{"compound": "Pd3Sn2S2", "space_group": "I213", "system": "neutral Sn interstitial, 28-atom cell", "method": "r2SCAN+D3(BJ)", "electronic density of states near the Fermi level (within about 0.4 eV) [states/eV per atom]": 0.342}
{"compound": "SnZnCrSe4", "space_group": "Imma", "method": "DFT-LDA", "electronic density of states near the Fermi level (within about 0.4 eV) [states/eV per atom]": 0.338, "electron spin polarization in an energy window around EF [%]": 24.07, "largest atomic spin magnetic moment [Bohr magnetons]": 3.345}
{"compound": "BaSrMg₂Bi₄", "space_group": "I4mm", "system": "antimony substitutional on bismuth (site 2 of 3), 1 out of 20", "method": "vdW-DF", "remark": "doubtful: it includes the strain energy of another functional's geometry", "ΔE_sub [eV]": -0.37}
{"compound": "InBi2", "space_group": "P6/mmm", "method": "DFT-LDA", "volume per atom [A^3/atom]": 29.5}
{"compound": "NbVO₅ (010)", "space_group": "P2₁/m", "system": "slab thickness = 9.2 Å", "method": "r2SCAN+D3(BJ)", "conduction band minimum below the vacuum level [eV]": 5.16}
{"compound": "Hf4PtAu7Al4", "space_group": "F-43m", "system": "far pair", "method": "DFT (PBEsol)", "remark": "doubtful", "defect–defect interaction energy (negative if attractive) [eV]": 0.281}
{"compound": "BaMg₂FeH₈", "space_group": "P3̄m1", "system": "gallium substitutional on magnesium, 1 out of 6", "method": "rMS-RPBEl", "remark": "doubtful: the moment doesn't fit the electron count, so bands are partly filled on this k-mesh", "calculated widest gap in the density of states around EF [eV]": 1.884, "calculated E_LUMO − E_HOMO [eV]": 0.000}
{"compound": "GaBP₂", "space_group": "P4̄m2", "system": "neutral hydrogen at an interstitial site, 32-atom simulation cell, with respect to the elemental phases", "method": "r2SCAN meta-GGA", "E_form [eV]": 1.33}
{"compound": "RbCdInI₄Br₂", "space_group": "C2", "method": "MACE-MPA-0+D3(BJ) (machine-learned potential)", "enthalpy of formation [eV per atom]": -1.14}
{"compound": "Sn2Si5C", "space_group": "Cm", "system": "(010) surface, 9.6 Å film", "method": "DFT (PBEsol)", "electronic density of states near the Fermi level (within about 0.2 eV) [states/eV per atom]": 0.249}
{"compound": "Mg3Y3Cu2Ga", "space_group": "P-62m", "system": "(10-10) surface, 19.3 Å film", "method": "HISS", "work function [eV]": 3.18}
{"compound": "HfZrMoN₃", "space_group": "P6₃mc", "system": "oxygen substitutional on nitrogen (next to 3 Hf and 3 Mo), 1 out of 24", "method": "SOGGA", "electronic density of states near the Fermi level (within about 0.4 eV) [states/eV per atom]": 0.424}
{"compound": "H₆AlO₄I", "space_group": "C2/c", "system": "tellurium substitutional on iodine, 1 out of 4", "method": "AM05", "total magnetic moment per cell [Bohr magnetons]": 1, "largest atomic spin magnetic moment [Bohr magnetons]": 0.440}
{"compound": "VZnPt₇", "space_group": "Imm2", "method": "r2SCAN meta-GGA", "electronic density of states near the Fermi level (within about 0.4 eV) [states/eV per atom]": 0.712, "mixing energy relative to VZn₈ and VPt₈ in the I4/mmm structure [meV/atom]": -123.3}
{"compound": "RbAuBr4", "space_group": "P21/c", "system": "(001) surface, 13.1 Å film", "method": "sX-LDA", "calculated direct band gap [eV]": 1.917}
{"compound": "CsRb4F5", "space_group": "C2/m", "system": "(010) surface, 8.0 Å film", "method": "HSE06 hybrid DFT", "calculated direct band gap [eV]": 5.986}
{"compound": "Zr10AlSn5", "space_group": "C2/m", "system": "close pair", "method": "HSE06 hybrid DFT", "electronic density of states near the Fermi level (within about 0.4 eV) [states/eV per atom]": 0.435}
{"compound": "Cd₂ZnO₃", "space_group": "Imm2", "method": "MACE-MPA-0 (machine-learned potential)", "Hill shear modulus [GPa]": 23.45, "Young's modulus (Voigt–Reuss–Hill average) [GPa]": 65.38, "VRH Poisson's ratio": 0.394}
{"compound": "Pt₂ZnGe₂ (0001)", "space_group": "P3̄m1", "system": "slab thickness = 10.3 Å", "method": "DFT (PBEsol)", "electronic density of states near the Fermi level (within about 0.2 eV) [states/eV per atom]": 0.223}
{"compound": "SrSnTeO6", "space_group": "P312", "system": "(11-20) surface, 8.0 Å film", "method": "HSE06 hybrid DFT", "calculated energy gap [eV]": 3.43}
{"compound": "In₄Sn₄Bi₃Sb", "space_group": "P4̄3m", "method": "HSE06 hybrid DFT", "remark": "doubtful: it includes the strain energy of another functional's geometry", "enthalpy of formation [eV per atom]": 0.14}
{"compound": "Y2FeC2", "space_group": "C2/m", "method": "DFT (PBEsol)", "longitudinal wave speed cL in a polycrystal [km/s]": 5.833, "transverse wave speed cT in a polycrystalline solid [km/s]": 3.183, "Debye temperature (elastic) [K]": 427.9}
{"compound": "Zr5Ga3", "space_group": "I4/mcm", "system": "(101) surface, 4.8 Å film", "method": "r2SCAN meta-GGA", "⟨dNN⟩ [Å]": 2.763, "height difference between the highest and lowest nuclei in the film [Å]": 3.462, "shortest nearest-neighbor distance [Å]": 2.708}
{"compound": "Mg₂MnCdS₂Te₂", "space_group": "Cm", "method": "r2SCAN meta-GGA", "enthalpy of formation [eV per atom]": -1.03}
{"compound": "ScIn₂Hf₄N₇", "space_group": "C2/m", "method": "DFT (PBEsol)", "electronic density of states near the Fermi level (within about 0.4 eV) [states/eV per atom]": 0.173}
{"compound": "Sc₆PdSi₂", "space_group": "P6̄2m", "method": "HSE06 hybrid DFT", "electronic density of states near the Fermi level (within about 0.2 eV) [states/eV per atom]": 0.960}
{"compound": "HfNi₄P₂", "space_group": "P4₂/mnm", "method": "r2SCAN meta-GGA", "lattice constant a [Å]": 6.871, "c-axis lattice parameter [Å]": 3.532}
{"compound": "AgPd₂AuO₄", "space_group": "P2/m", "system": "nitrogen substitutional on oxygen (3-fold site), 1 out of 12", "method": "SevenNet-0 (machine-learned potential)", "ΔE_sub [eV]": 2.73}
{"compound": "Mg₃Nb₆O₁₁", "space_group": "P3̄m1", "system": "lithium substitutional on niobium, 1 out of 12", "method": "HSE06 hybrid DFT", "remark": "doubtful: it includes the strain energy of another functional's geometry", "ΔE_sub [eV]": 1.73}
{"compound": "Sc₅Co₂Ag", "space_group": "Fmmm", "system": "neutral silver vacancy, 32-atom simulation cell, with respect to the elemental phases", "method": "HSE06 hybrid DFT", "remark": "doubtful: it includes the strain energy of another functional's geometry", "E_form [eV]": 1.13}
{"compound": "Zr₂CrTi₂Mn", "space_group": "Cmcm", "method": "BLYP", "electronic density of states near the Fermi level (within about 0.4 eV) [states/eV per atom]": 1.121}
{"compound": "HfVSi2O7", "space_group": "C2", "system": "F substituting for O (site 1 of 4), 1 in 21", "method": "r2SCAN meta-GGA", "ΔE_sub [eV]": 3.19}